HSE06 on r²SCAN geometries gives an O atom (bonded to 2 In and 1 Ga at 1.84 to 2.19 Å) in low-density amorphous structure of InGaZnO4 at 5.24 grams per cubic centimetre (defect-free, melt-quenched sample 8) (remark: such values missed their lab check; a learned potential made the glass) a ¹⁷O QCC (C_Q) of 4.70 MHz.